DFT results

MgHg$_{2}$S$_{2}$Se in Cmc2$_{1}$ by TPSSh → theoretical minimum direct energy gap 1.396 eV